formula  space group  system  functional  remark  result
LuHCl  R-3m  negative charge carriers (e⁻)  HSE06 with spin–orbit coupling  -  Seebeck coefficient at 300 K (doping 1e+18 per cm³) -21 μV/K; Seebeck coefficient at 300 K (doping 1e+19 per cm³) -21 μV/K; Seebeck coefficient at 300 K (doping 1e+20 per cm³) -22 μV/K; Seebeck coefficient at 300 K (doping 1e+21 per cm³) -20 μV/K
MoS2  P-6m2  holes  r2SCAN with spin–orbit coupling  -  Seebeck coefficient at 300 K (doping 1e+18 per cm³) 499 μV/K; Seebeck coefficient at 300 K (doping 1e+19 per cm³) 303 μV/K; Seebeck coefficient at 300 K (doping 1e+20 per cm³) 126 μV/K; Seebeck coefficient at 300 K (doping 1e+21 per cm³) 36 μV/K
Sr2PtHfO6  C2/m  negative charge carriers (e⁻)  r2SCAN with spin–orbit coupling  -  Seebeck coefficient at 300 K (doping 1e+18 per cm³) -598 μV/K; Seebeck coefficient at 300 K (doping 1e+19 per cm³) -402 μV/K; Seebeck coefficient at 300 K (doping 1e+20 per cm³) -214 μV/K; Seebeck coefficient at 300 K (doping 1e+21 per cm³) -64 μV/K
Na2Cd3(P2O7)2  P-1  holes  r2SCAN with spin–orbit coupling  The holes are so heavy that they may hop rather than move in bands, which the calculation assumes  Seebeck coefficient at 300 K (doping 1e+18 per cm³) 720 μV/K; Seebeck coefficient at 300 K (doping 1e+19 per cm³) 521 μV/K; Seebeck coefficient at 300 K (doping 1e+20 per cm³) 324 μV/K; Seebeck coefficient at 300 K (doping 1e+21 per cm³) 131 μV/K
spinel ZnGa2O4  Fd-3m  holes  HSE06 with spin–orbit coupling  -  Seebeck coefficient at 300 K (doping 1e+18 per cm³) 788 μV/K; Seebeck coefficient at 300 K (doping 1e+19 per cm³) 590 μV/K; Seebeck coefficient at 300 K (doping 1e+20 per cm³) 392 μV/K; Seebeck coefficient at 300 K (doping 1e+21 per cm³) 196 μV/K
InSnTe  R-3m  holes  r2SCAN with spin–orbit coupling  The undoped crystal's own electrons and holes change the coefficient by 10 μV/K or more up to 10¹⁸ per cm³ at 300 K, up to 10¹⁹ at 600 K and up to 10¹⁹ at 900 K, and the second set's often at heavier doping and lower temperature too. Those values, of which some even have their sign reversed, hang on the gap, and on giving electrons and holes the same relaxation time. r2SCAN usually makes a gap too narrow. HSE06 gives these bands a gap of 0.20 eV  Seebeck coefficient at 300 K (doping 1e+18 per cm³) 145 μV/K; Seebeck coefficient at 300 K (doping 1e+19 per cm³) 160 μV/K; Seebeck coefficient at 300 K (doping 1e+20 per cm³) 57 μV/K
AgMgVO4  Pnma  electrons  r2SCAN with spin–orbit coupling  -  Seebeck coefficient at 300 K (doping 1e+18 per cm³) -626 μV/K; Seebeck coefficient at 300 K (doping 1e+19 per cm³) -430 μV/K; Seebeck coefficient at 300 K (doping 1e+20 per cm³) -254 μV/K; Seebeck coefficient at 300 K (doping 1e+21 per cm³) -140 μV/K
SrCaZnP2  Cmc2_1  holes  r2SCAN with spin–orbit coupling  The undoped crystal's own electrons and holes change the coefficient by 10 μV/K or more up to 10¹⁸ per cm³ at 600 K and up to 10¹⁹ at 900 K, and the second set's often at heavier doping and lower temperature too. Those values hang on the gap, and on giving electrons and holes the same relaxation time. r2SCAN usually makes a gap too narrow. HSE06 gives these bands a gap of 0.99 eV  Seebeck coefficient at 300 K (doping 1e+18 per cm³) 427 μV/K; Seebeck coefficient at 300 K (doping 1e+19 per cm³) 236 μV/K; Seebeck coefficient at 300 K (doping 1e+20 per cm³) 85 μV/K; Seebeck coefficient at 300 K (doping 1e+21 per cm³) 26 μV/K
K2GeSe3  P-1  negative charge carriers (e⁻)  r2SCAN with spin–orbit coupling  -  Seebeck coefficient at 300 K (doping 1e+18 per cm³) -577 μV/K; Seebeck coefficient at 300 K (doping 1e+19 per cm³) -379 μV/K; Seebeck coefficient at 300 K (doping 1e+20 per cm³) -189 μV/K; Seebeck coefficient at 300 K (doping 1e+21 per cm³) -52 μV/K
ordered BaSe0.8S0.2  Immm  negative charge carriers (e⁻)  r2SCAN with spin–orbit coupling  -  Seebeck coefficient at 300 K (doping 1e+18 per cm³) -497 μV/K; Seebeck coefficient at 300 K (doping 1e+19 per cm³) -301 μV/K; Seebeck coefficient at 300 K (doping 1e+20 per cm³) -125 μV/K; Seebeck coefficient at 300 K (doping 1e+21 per cm³) -33 μV/K
IrBi2  P2_1/c  holes  HSE06 with spin–orbit coupling  -  Seebeck coefficient at 300 K (doping 1e+18 per cm³) 69 μV/K; Seebeck coefficient at 300 K (doping 1e+19 per cm³) 250 μV/K; Seebeck coefficient at 300 K (doping 1e+20 per cm³) 133 μV/K; Seebeck coefficient at 300 K (doping 1e+21 per cm³) 54 μV/K
CaFe2O4-type SrSc2O4  -  negative charge carriers (e⁻)  HSE06 with spin–orbit coupling  -  Seebeck coefficient at 300 K (doping 1e+18 per cm³) -478 μV/K; Seebeck coefficient at 300 K (doping 1e+19 per cm³) -283 μV/K; Seebeck coefficient at 300 K (doping 1e+20 per cm³) -113 μV/K; Seebeck coefficient at 300 K (doping 1e+21 per cm³) -29 μV/K
RbC4N5  P2_1/c  negative charge carriers (e⁻)  HSE06 with spin–orbit coupling  The electrons are so heavy that they may hop rather than move in bands, which the calculation assumes  Seebeck coefficient at 300 K (doping 1e+18 per cm³) -701 μV/K; Seebeck coefficient at 300 K (doping 1e+19 per cm³) -502 μV/K; Seebeck coefficient at 300 K (doping 1e+20 per cm³) -302 μV/K; Seebeck coefficient at 300 K (doping 1e+21 per cm³) -93 μV/K
KLiSi2O5  P2_1  holes  HSE06 with spin–orbit coupling  The holes are so heavy that they may hop rather than move in bands, which the calculation assumes  Seebeck coefficient at 300 K (doping 1e+18 per cm³) 811 μV/K; Seebeck coefficient at 300 K (doping 1e+19 per cm³) 613 μV/K; Seebeck coefficient at 300 K (doping 1e+20 per cm³) 414 μV/K; Seebeck coefficient at 300 K (doping 1e+21 per cm³) 214 μV/K
BaTiGe2O7  C2  holes  HSE06 with spin–orbit coupling  -  Seebeck coefficient at 300 K (doping 1e+18 per cm³) 623 μV/K; Seebeck coefficient at 300 K (doping 1e+19 per cm³) 425 μV/K; Seebeck coefficient at 300 K (doping 1e+20 per cm³) 237 μV/K; Seebeck coefficient at 300 K (doping 1e+21 per cm³) 102 μV/K
GaPO3S  P1  electrons  r2SCAN with spin–orbit coupling  -  Seebeck coefficient at 300 K (doping 1e+18 per cm³) -406 μV/K; Seebeck coefficient at 300 K (doping 1e+19 per cm³) -215 μV/K; Seebeck coefficient at 300 K (doping 1e+20 per cm³) -70 μV/K